First-principles data

MACE-MPA-0 (machine-learned potential) predicts that Al5Ag4(1 0 0) [P-1] (12.1 Å film) has a surface energy of 0.83 J/m2.

r²SCAN+rVV10 predicts that a nanosheet of Ta2CSb2 [R-3m] (2 layers) has a density of states within about 0.2 eV of the Fermi level of 0.405 states/eV per atom.

optB88-vdW predicts that a neutral Ag vacancy (next to 3 Ag, 2 S and 1 Te) in Ag2TeS [Pc] (32-atom cell, from the pure elements) (remark: doubtful: it includes the strain energy of another functional's geometry) has a formation energy of 0.12 eV.

PBEsol gives a Zn-on-Ga substitution (site 2 of 2) in GaIn3O6 [R-3] (1 in 4) a substitution energy of 3.09 eV.

r2SCAN gives a neutral S vacancy (next to 1 Mg and 3 Zn) in MgZn2S3 [P31m] (36-atom cell) a mean outward shift of the defect site's first shell of neighbours of -0.193 Å and a largest shift of a host atom of 0.602 Å.

HSE06 gives CuFe2Zr2 [C2/c] a calculated band gap of 0.00 eV.

r2SCAN predicts that the (110) surface of YbVO4 [I41/amd] (7.4 Å film) (remark: doubtful; 4f levels left out) has an electron affinity of 4.91 eV.

HSE06 gives SnRhLu [P31m] a density of states within about 0.4 eV of the Fermi level of 0.429 states/eV per atom.

r²SCAN+D3(BJ) predicts that Sb substituting for Mo in MoVS2Se2 [P-6m2] (1 in 4) (remark: doubtful) has a net spin moment of the cell of 5.692 μB.

LDA predicts that ZnGeSe [P3m1] has a density of states within about 0.4 eV of the Fermi level of 0.331 states/eV per atom.

LDA gives an Au-on-Ag substitution in Al9Ag2Ti [P4/mmm] (1 in 8) (remark: doubtful: it includes the strain energy of another functional's geometry) a substitution energy of -0.67 eV.

CHGNet 0.3.0 (machine-learned potential) gives the (111) surface of TiRh3 [Pm-3m] (8.8 Å film) a surface energy of 1.32 J/m2.

r²SCAN+SOC predicts that neutral Ga on the La site in GaPd2LaMg [I-4m2] (25-atom cell) has a density of states within about 0.4 eV of the Fermi level of 0.476 states/eV per atom.

MGGAC gives Al3AsSb2 [P63mc] an electron effective mass of 0.20 m_e.

PET-OMAD-S+D3(BJ) (machine-learned potential) predicts that MgSrBaH6 [P3m1] has a shear modulus (Hill average) of 37.55 GPa, a Young's modulus (Hill average) of 88.47 GPa, a highest zone-centre vibration of the computed cell of 1297 cm⁻¹, an energy of mixing from Ba2MgH6 and Sr2MgH6 in the P-3m1 structure of 11.04 meV/atom, a Poisson's ratio (Hill average) of 0.178 and a longitudinal speed of sound in a polycrystal of 4.960 km/s.

optB88-vdW gives a Lu-on-Pd substitution in PdTa [P4/nmm] (1 in 16) a density of states within about 0.4 eV of the Fermi level of 0.727 states/eV per atom.

PBEsol predicts that a Mg-on-Au substitution in Au2Nb [P6/mmm] (1 in 18) has a density of states within about 0.4 eV of the Fermi level of 0.442 states/eV per atom.

OFR2 gives Zn4ZrHf(1 0 0) [Immm] (4.3 Å film) (remark: doubtful: it includes the strain energy of another functional's geometry) a surface energy of 1.63 J/m2.

HSE06 predicts that YLaS2(11-20) [R-3m] (3.9 Å film) has a work function of 2.38 eV.

rev-vdW-DF2 gives PtTiHf2S8 [P2/m] an onset of strong absorption (10 per μm) of 1.056 eV, a reflectance at 589 nm of 43.96 %, a refractive index at 589 nm of 4.382, an extinction coefficient at 589 nm of 1.520, a refractive index at 193 nm of 2.118 and an extinction coefficient at 193 nm of 1.624.

PBEsol+DMFT gives GaCoFeTi(1 1 0) [F-43m] (6.1 Å film) a largest lasting moment of a d shell in the paramagnet of 1.433 μB, a largest instantaneous moment of a d shell of 2.173 μB and a mass enhancement of the quasiparticles of 2.118.

BLYP gives CaNi2F6 [C2/m] a largest spin moment on one atom of 1.683 μB.

PET-OMAD-S (machine-learned potential) gives an Au-on-As substitution in Cu3AsS4 [P-43m] (1 in 4) a substitution energy of 0.86 eV.

N12 predicts that LaSb2(1 0 0) [P4/nmm] (4.5 Å film) has a work function of 3.34 eV.